Task: estimate the DFT (PBE) result for cubic LiReO4 (Fd-3m) (remark: doubtful).
Answer: electron effective mass 3.67 electron masses

When unstrained SiC (4H, P63mc) is measured, a = 3.08 Å (may contain about 1 at% Al, X-ray diffraction) and the density is 3.2 g/cm³.
Task: estimate the DFT (PBE) result for 4H-SiC (P63mc) (biaxially strained by +1% in the (0001) plane).
Answer: lattice constant a 3.125 Å, lattice constant c 10.11 Å, density 3.115 g/cm³, mean distance to the nearest neighbour 1.904 Å, shortest distance from Si to its first shell of neighbours 1.901 Å and longest distance from Si to its first shell of neighbours 1.910 Å

Q: What does HSE06@PBE give for tetragonal Ba3Sn2 (P43212) (-1.5% axial strain in the [001] direction)?
A: The calculated smallest direct gap is 0.998 eV.

Q: What does DFT-LDA give for tetragonal MoAs (I41md) (at the lattice parameters of NbAs)?
A: The mean distance to the nearest neighbour is 2.593 Å and the mean distance from the Mo site to its 6 nearest neighbours is 2.595 Å.

Q: What does DFT (PBEsol) give for InGaO3 II (at 6 GPa)?
A: The change in volume is -2.957 %.

Task: estimate the DFT (PBEsol) result for tetragonal MoGeSi (I4mm).
Answer: volume 14 Å³ per atom

In experiments on Ti (Im-3m), a = 3.32 Å (bcc) and the density is 4.32 g/cm³ (β, bcc, high-temperature phase, actual measurement temperature unclear).
Q: What does DFT (PBEsol) give for body-centered cubic Ti?
A: The lattice constant a is 3.208 Å, the density is 4.815 g/cm³, the mean distance to the nearest neighbour is 2.778 Å and the shortest distance from Ti to another atom is 2.778 Å.

Q: What does r2SCAN+D3(BJ) give for rhombohedral Zn2SnSiO6 (R3) (remark: doubtful)?
A: The hole mass (harmonic mean over directions) is 2.141 m_e.

Q: What does DFT (PBEsol) give for cubic perovskite BaRuO3 (Pm-3m) (at 2 GPa)?
A: The density of states within about 0.2 eV of the Fermi level is 0.713 states/eV per atom, the spin polarisation near the Fermi level is 3.16 % and the largest spin moment on one atom is 0.563 μB.

Task: estimate the PBE+D3(BJ) result for orthorhombic SrH4O3 (Pmc21) (biaxially strained by +0.8% in the (100) plane).
Answer: electron effective mass 0.48 electron masses

Task: estimate the r2SCAN meta-GGA result for AlGa3N4 (P3m1).
Answer: lowest optical phonon at the zone centre (negative if imaginary) 111.2 cm⁻¹

Task: estimate the MACE-MPA-0 (machine-learned potential) result for monoclinic HfTi3Si4 (Pm).
Answer: formation energy -0.8 eV per atom

Q: What does DFT (PBEsol) give for Co3Pd4Ni3 (Cm) (-0.8% uniaxial strain along [100])?
A: The longest distance from Ni to its first shell of neighbours is 2.734 Å and the mean transverse strain is 0.343 %.

Task: estimate the GW (G0W0@PBE) result for trigonal TiSiC2 (P3m1) (at the lattice parameters of ZrSiC2).
Answer: calculated band gap 1.4 eV

Q: What does DFT (PBEsol) give for HfMoN2 (P-6m2) (+1.5% shear strain between [11-20] and [1-100])?
A: The density of states within about 0.2 eV of the Fermi level is 0.427 states/eV per atom, the mean Fermi velocity is 4.885 10⁵ m/s and the shear stress is 0.602 GPa.

In the lab, unstrained Te (P3121) shows a = 4.45, c = 5.91 Å (298 K). In the lab, unstrained Te (hexagonal-rhombohedral, metallic, P3121) shows a density of 6.24 g/cm³.
Task: estimate the PBE+D3(BJ) result for trigonal Te (P3121) (+1% uniaxial strain along [1-100]).
Answer: lattice constant a 4.338 Å, lattice constant c 5.938 Å, density 6.609 g/cm³, mean distance to the nearest neighbour 2.927 Å, shortest distance from Te to its first shell of neighbours 2.926 Å and longest distance from Te to its first shell of neighbours 2.930 Å